Computed values

With GAM, we obtain for Hg$_{3}$ZnSe$_{4}$ in I$\bar{4}$2m an elastic constant C44 of 21.46 GPa, a Poisson's ratio (Hill average) of 0.317, a longitudinal speed of sound in a polycrystal of 2.915 km/s, a transverse speed of sound in a polycrystal of 1.509 km/s and an elastic Debye temperature of 160.8 K.
Calculations on La$_{2}$CuSi in Pmmm (on the lattice of La2AgSi) with optB88-vdW yield a density of states within about 0.2 eV of the Fermi level of 0.862 states/eV per atom and a mean Fermi velocity of 3.126 10⁵ m/s.